First-principles data

We ran DFT-HSE06 on PbCuF5 (C2/c) and found that its computed E<sub>g</sub> is 1.49 eV.
When CaRbP3O9 (P-6c2) is calculated with DFT-r2SCAN, the computed E<sub>g</sub> is 5.80 eV.
When C<sub>7</sub>H<sub>3</sub>NO<sub>5</sub>W (P2<sub>1</sub>/c) is calculated with r2SCAN+rVV10, the computed E<sub>g</sub> is 2.83 eV.
We ran DFT-r2SCAN on Ti<sub>4</sub>Sb<sub>3</sub> (I-43d) and found that its computed E<sub>g</sub> is 0.00 eV.
We ran DFT-HSE06 on Mg<sub>3</sub>MnN<sub>3</sub> (Cmcm) and found that its computed E<sub>g</sub> is 1.66 eV.
We ran DFT-HSE06 on Ba<sub>2</sub>InGaO<sub>5</sub> (Cmc2<sub>1</sub>) and found that its computed E<sub>g</sub> is 3.74 eV.
We ran DFT-r2SCAN on Ba<sub>2</sub>CdGa<sub>7</sub> (P-4m2) and found that its computed E<sub>g</sub> is 0.00 eV.
When GdCrBr<sub>6</sub> (C2) is calculated with DFT-HSE06, the computed E<sub>g</sub> is 3.03 eV.
We ran DFT-HSE06 on Sn<sub>3</sub>GeS<sub>6</sub> (P2<sub>1</sub>/m) and found that its computed E<sub>g</sub> is 1.03 eV.
When K2CmF7 (C2/c) is calculated with DFT-r2SCAN, the computed E<sub>g</sub> is 0.20 eV.
We ran DFT-r2SCAN on Pd9Pt2Sb (P4/mmm) and found that its computed E<sub>g</sub> is 0.00 eV.
When Ra3In2MoO9 (P-3m1) is calculated with DFT-HSE06, the computed E<sub>g</sub> is 3.02 eV.
When NaBa<sub>2</sub>ReO<sub>6</sub> (Fm-3m) is calculated with DFT-HSE06, the computed E<sub>g</sub> is 3.30 eV.
We ran DFT-r2SCAN on Hf<sub>4</sub>CoGa (I422) and found that its computed E<sub>g</sub> is 0.00 eV.
When PdTeBrCl (P-1) is calculated with r2SCAN+rVV10, the computed E<sub>g</sub> is 1.00 eV.
When Ba<sub>2</sub>InBi<sub>2</sub> (Cmc2<sub>1</sub>) is calculated with DFT-HSE06, the computed E<sub>g</sub> is 0.00 eV.
When LaPt<sub>3</sub>AuB (P6/mmm) is calculated with DFT-r2SCAN, the computed E<sub>g</sub> is 0.00 eV.
We ran DFT-HSE06 on C<sub>10</sub>H<sub>17</sub>N<sub>3</sub>O<sub>4</sub> (P2<sub>1</sub>) and found that its computed E<sub>g</sub> is 6.19 eV.
We ran DFT-r2SCAN on Nb4Mo2C3As3 (C2/c) and found that its computed E<sub>g</sub> is 0.00 eV.
When BaSr<sub>5</sub>O<sub>6</sub> (C2/m) is calculated with GW (G₀W₀@r2SCAN), the computed E<sub>g</sub> is 5.22 eV.
When Na2Dy2B2TeO10 (P21/c) is calculated with DFT-HSE06 (remark: 4f levels left out), the computed E<sub>g</sub> is 5.00 eV.
When C19H16N4O (Cc) is calculated with r2SCAN+rVV10, the computed E<sub>g</sub> is 2.93 eV.
When Rb<sub>2</sub>Na<sub>4</sub>Co<sub>2</sub>O<sub>5</sub> (P4<sub>2</sub>/mnm) is calculated with DFT-HSE06, the computed E<sub>g</sub> is 3.22 eV.
We ran DFT-r2SCAN on Sr<sub>2</sub>RhIr<sub>3</sub>Ga<sub>4</sub> (P-4m2) and found that its computed E<sub>g</sub> is 0.00 eV.
We ran DFT-HSE06 on Sc<sub>2</sub>MoO<sub>6</sub> (P4<sub>2</sub>/mnm) and found that its computed E<sub>g</sub> is 3.08 eV.
We ran DFT-HSE06 on C<sub>2</sub>H<sub>18</sub>MgN<sub>2</sub>O<sub>12</sub>S<sub>2</sub> (P-1) and found that its computed E<sub>g</sub> is 7.54 eV.
We ran GW (G₀W₀@r2SCAN) on high-pressure clinoenstatite (magnesium metasilicate) (C2/c) and found that its computed E<sub>g</sub> is 8.30 eV. Measurements on MgSiO3 (enstatite, Pbca) find a band gap of 8.8 eV (300 K, normal-incidence specular reflectance).
When CeHfTi<sub>2</sub>O<sub>8</sub> (I-4) is calculated with DFT-r2SCAN, the computed E<sub>g</sub> is 2.12 eV.
We ran DFT-HSE06 on CaAu<sub>2</sub>Sn (Fm-3m) and found that its computed E<sub>g</sub> is 0.00 eV.
We ran DFT-HSE06 on Rb<sub>3</sub>TiSe<sub>3</sub> (C2/m) and found that its computed E<sub>g</sub> is 1.98 eV.
We ran DFT-HSE06 on tetragonal Ca<sub>3</sub>Mn<sub>2</sub>Ge<sub>3</sub>O<sub>12</sub> garnet and found that its computed E<sub>g</sub> is 2.87 eV.
We ran GW (G₀W₀@r2SCAN) on barium diiodide (P-62m) and found that its computed E<sub>g</sub> is 4.96 eV.